Simulation summary

OFR2 run on trigonal InGeP [P3m1] finished: strong-absorption onset (α = 10 μm⁻¹) = 1.696 eV, spectral reflectance at 589 nm = 41.24 %, n(589 nm) = 4.036, optical extinction coefficient at a wavelength of 589 nm = 1.454, n(193 nm) = 1.012, optical extinction coefficient at a wavelength of 193 nm = 2.478
SG4 run on Ba2SrWS6 [C2/m] finished: cell volume per atom = 26 A^3/atom
TM run on orthorhombic BaMg2O3 [Immm] finished: calculated direct band gap = 3.381 eV
SG4 run on α-PbO, +4.5% shear strain between [100] and [001] finished: hole effective mass (harmonic mean over directions) = 2.516 mₑ
SevenNet-0 (machine-learned potential) run on rhombohedral Ca2Ni6SnC [R-3m], -1.2% biaxial strain in the (0001) plane finished: energy difference ΔE with respect to the unstrained lattice = 1.715 meV per atom, mean in-plane normal stress in the tension-positive convention = -1.495 GPa
PET-MAD-S 1.6 (machine-learned potential) run on trigonal InAl2 [P-3m1], -3% biaxial strain in the (0001) plane, other dimensions held finished: lowest zone-center optical phonon frequency (negative if imaginary) = 63.51 1/cm
MACE-MPA-0 (machine-learned potential) run on orthorhombic ZrSi2 [Cmcm], +0.75% uniaxial strain along [100] finished: energy difference ΔE with respect to the unstrained lattice = 0.702 meV per atom, axial stress under uniaxial loading (tensile positive) = 1.777 GPa
HSEsol+SOC run on La4FeCuCo2Ge8 [Cm], at 2.5 GPa finished: calculated Eg = 0.0 eV
r²SCAN run on MoAu3 [Pmmn] (remark: doubtful: it includes the strain energy of another functional's geometry) finished: ΔHf = 0.3 eV per atom
BLYP run on vacancy-ordered double perovskite Rb2SnCl6 (remark: doubtful) finished: hole effective mass (harmonic mean over directions) = 2.068 mₑ
optB88-vdW run on monoclinic Cs3RhF6 [C2/m] finished: ΔHf = -2.7 eV per atom
HSE06 run on tetragonal HfTiN [P4/nmm], on the lattice of HfCrN (remark: doubtful) finished: K0 = 351 GPa
HSE06 run on Mn2Fe5Pd3 [P2/m] (remark: doubtful) finished: cell volume per atom = 14 A^3/atom
r²SCAN run on VAgCd2 [P4/mmm], on the lattice of VCuCd2 finished: spectral reflectance at 589 nm = 61.12 %, n(589 nm) = 5.430, optical extinction coefficient at a wavelength of 589 nm = 3.809, n(193 nm) = 1.219, optical extinction coefficient at a wavelength of 193 nm = 1.957
HSE06+BSE run on monoclinic SiH3F [P21/c], +1.5% shear strain between [001] and [010] finished: binding energy Eb of the lowest-energy direct exciton = 2.456 eV, photon energy of the first optically allowed exciton resonance = 5.293 eV, real part of the complex refractive index at 589 nm with excitonic effects = 1.596
PET-OMat-S (machine-learned potential) run on TiCoSn [P-62m] finished: shear modulus (VRH average) = 56.92 GPa, Young's modulus E in the Hill approximation = 150.6 GPa, elastic stiffness coefficient c11 = 211.8 GPa, elastic stiffness coefficient c12 = 133.8 GPa, elastic stiffness coefficient c13 = 104.5 GPa, elastic stiffness coefficient c33 = 179.6 GPa
mBEEF run on tetragonal CaIn2Sb [P4/mmm], at 4.5 GPa (remark: doubtful) finished: average vF = 7.953 10⁵ m/s
PBEsol run on Pt5Ag3 [Amm2], +1% biaxial strain in the (001) plane, other dimensions held finished: average DOS within approximately ±0.2 eV of the Fermi level = 0.819 states/eV per atom, energy difference ΔE with respect to the unstrained lattice = 4.670 meV per atom, mean in-plane normal stress in the tension-positive convention = 4.624 GPa
r²SCAN run on trigonal Cs2PdNiH6 [P-3m1] finished: K0 = 26 GPa
optPBE-vdW run on Zr2HfCu3 [P4/mmm] finished: average DOS within approximately ±0.2 eV of the Fermi level = 1.327 states/eV per atom
r²SCAN run on rhombohedral LiN3 [R-3m], +3.38% shear strain between [0001] and [1-100] finished: energy difference ΔE with respect to the unstrained lattice = -0.677 meV per atom, shear stress component = -0.505 GPa
r²SCAN+rVV10 run on monoclinic C18H16S2 [P21/c] finished: me* = 2.61 mₑ
TASK run on orthorhombic Cs2PtBi2 [Cmcm], on the lattice of Cs2PtSb2 finished: me* = 0.57 mₑ
WC run on orthorhombic CoCu2Al4 [Cmmm] finished: average DOS within approximately ±0.2 eV of the Fermi level = 0.288 states/eV per atom